| Compound | Case | Theory | Remark | Result |
|---|---|---|---|---|
| amorphous ternary oxide containing gallium and zinc in a mole ratio of 1 to 1 | Ga atom (bonded to 4 O at 1.84 to 1.87 Å) (the higher in coupling of 2 such), sample 6, generated by quenching, no defect introduced | LAK on r2SCAN geometries | such values missed their lab check; a learned potential made the glass | ⁷¹Ga quadrupole coupling constant (C_Q) -4.3 MHz |
| amorphous ternary oxide containing indium and gallium in a mole ratio of 1 to 5 | Ga atom (bonded to 5 O; to 4 O without the defect; 3.34 Å from the defect) at an O vacancy (charge +2; the missing O was bonded to 3 Ga; nearest metals Ga at 1.8 Å, Ga at 2.0 Å, Ga at 2.3 Å, Ga at 2.5 Å and Ga at 3.2 Å) | HSE06 on r2SCAN geometries | such values missed their lab check; a learned potential made the glass; includes a lasting rearrangement of the glass | ⁷¹Ga quadrupole coupling constant (C_Q) 26.0 MHz |
| amorphous In-Ga oxide (In:Ga = 1:2) | Ga atom (bonded to 4 O; 3.38 Å from the defect) at an O vacancy (charge 0; the missing O was bonded to 1 In and 2 Ga; nearest metals Ga at 1.7 Å, In at 1.8 Å, Ga at 2.4 Å, Ga at 3.4 Å and Ga at 3.4 Å) | DFT (r2SCAN) | such values missed their lab check; a learned potential made the glass; it may ionize in a larger cell; the sign means little, as η is near 1 | ⁷¹Ga quadrupole coupling constant (C_Q) -13.8 MHz; asymmetry parameter of the nuclear quadrupole interaction 0.96 |
| amorphous Ga-Zn oxide (Ga:Zn = 2:1) | Ga atom (bonded to 4 O; 2.88 Å from the defect) at interstitial H (charge -1; as H on metal; nearest metals Ga at 1.6 Å, Ga at 2.5 Å, Ga at 2.9 Å, Ga at 3.0 Å and Ga at 3.2 Å) | DFT (r2SCAN) | such values missed their lab check; a learned potential made the glass; usually not the lowest form at this charge | ⁷¹Ga quadrupole coupling constant (C_Q) 13.1 MHz; asymmetry parameter of the nuclear quadrupole interaction 0.37 |
| amorphous indium gallium zinc oxide with an atomic ratio of In:Ga:Zn = 3:2:1 | Ga atom (bonded to 4 O; 3.10 Å from the defect) at an O vacancy holding one H (charge -1; as H on metal; the missing O was bonded to 2 In and 1 Ga; nearest metals Ga at 1.7 Å, In at 1.8 Å, In at 2.2 Å, Ga at 3.1 Å and Ga at 3.4 Å) | HSE06 on r2SCAN geometries | such values missed their lab check; a learned potential made the glass; it may ionize in a larger cell; metals trap two of the electrons, and in HSE06 such forms are almost never as stable as charge +1 | ⁷¹Ga quadrupole coupling constant (C_Q) -19.7 MHz |
| amorphous Ga-Zn oxide (Ga:Zn = 5:1) | Ga atom (bonded to 4 O and 1 H; to 4 O without the defect; 1.73 Å from the defect) at interstitial H (charge -1; as H on metal; nearest metals Zn at 1.7 Å, Ga at 1.7 Å, Ga at 2.6 Å, Ga at 2.6 Å and Ga at 3.3 Å) | DFT (r2SCAN) | such values missed their lab check; a learned potential made the glass; usually not the lowest form at this charge | ⁷¹Ga quadrupole coupling constant (C_Q) 22.1 MHz; asymmetry parameter of the nuclear quadrupole interaction 0.30 |
| amorphous ternary oxide containing gallium and zinc in a mole ratio of 1 to 2 | Ga atom (bonded to 4 O; 3.47 Å from the defect) at an O vacancy (charge 0; the missing O was bonded to 1 Ga and 2 Zn; nearest metals Zn at 1.3 Å, Ga at 1.6 Å, Zn at 1.7 Å, Zn at 3.4 Å and Ga at 3.5 Å) | HSE06 on r2SCAN geometries | such values missed their lab check; a learned potential made the glass | ⁷¹Ga quadrupole coupling constant (C_Q) -18.3 MHz |
| amorphous In-Ga-Zn oxide (In:Ga:Zn = 2:1:3) | Ga atom (bonded to 4 O at 1.81 to 1.85 Å), defect-free, quenched sample 4 | LAK on r2SCAN geometries | such values missed their lab check; a learned potential made the glass | ⁷¹Ga quadrupole coupling constant (C_Q) 13.7 MHz |
| amorphous indium gallium zinc oxide with an atomic ratio of In:Ga:Zn = 2:3:1 | Ga atom (bonded to 4 O; 3.82 Å from the defect) at an O vacancy holding one H (charge +1; as H on metal; the missing O was bonded to 1 In and 2 Ga; nearest metals Ga at 1.8 Å, In at 1.9 Å, Ga at 2.8 Å, Ga at 3.3 Å and Ga at 3.4 Å) | HSE06 on r2SCAN geometries | such values missed their lab check; a learned potential made the glass | ⁷¹Ga quadrupole coupling constant (C_Q) 28.0 MHz |
| amorphous indium gallium zinc oxide with an atomic ratio of In:Ga:Zn = 1:3:2 | Ga atom (with a share of the trapped electrons; neighbours O at 1.90, 1.91 and 1.96 Å; nearest metal Zn at 2.43 Å; 1.75 Å from the defect) at an O vacancy with one H 3.9 Å away (charge -1; as H on metal; the missing O was bonded to 2 Ga and 1 Zn; the metals nearest to the vacant site are Zn at 1.2 Å, Ga at 1.8 Å, Ga at 2.2 Å, Zn at 3.1 Å and Zn at 3.6 Å) | HSE06 on r2SCAN geometries | such values missed their lab check; a learned potential made the glass; metals trap two of the electrons, and in HSE06 such forms are almost never as stable as charge +1; includes a lasting rearrangement of the glass | ⁷¹Ga quadrupole coupling constant (C_Q) -31.2 MHz; asymmetry parameter of the nuclear quadrupole interaction 0.45 |
| amorphous Ga2O3 (a-Ga2O3) | Ga atom (bonded to 4 O; 3.97 Å from the defect) at an O vacancy holding one H (charge +1; as H on metal; the missing O was bonded to 3 Ga; nearest metals Ga at 1.8 Å, Ga at 2.2 Å, Ga at 2.3 Å, Ga at 3.1 Å and Ga at 3.6 Å) | DFT (r2SCAN) | such values missed their lab check; a learned potential made the glass | ⁷¹Ga quadrupole coupling constant (C_Q) 22.3 MHz; asymmetry parameter of the nuclear quadrupole interaction 0.85 |
| amorphous ternary oxide containing indium and gallium in a mole ratio of 1 to 1 | Ga atom (bonded to 5 O; 2.47 Å from the defect) at interstitial H (charge +1; as a hydroxyl; nearest metals Ga at 2.4 Å, Ga at 2.5 Å, In at 2.6 Å, In at 2.6 Å and In at 2.7 Å) | DFT (r2SCAN) | such values missed their lab check; a learned potential made the glass | ⁷¹Ga quadrupole coupling constant (C_Q) -22.0 MHz; asymmetry parameter of the nuclear quadrupole interaction 0.53 |